Simulation summary

[r2SCAN] 4H-SiC, uniaxial ε_[0001] = +3%, ε_⊥ = 0: average electron effective mass = 0.34 m₀ [experiment: unstrained SiC (4H, P63mc): electron mass = 0.36 m_e (300 K)]
[rSCAN] diaspore-type HScO₂ (remark: doubtful): average electron effective mass = 2.10 m₀